First-principles data

ZrAgZn2 (space group Fm-3m)
functional: TM
remark: doubtful: it includes the strain energy of another functional's geometry
formation energy from the elements: -0.19 eV atom⁻¹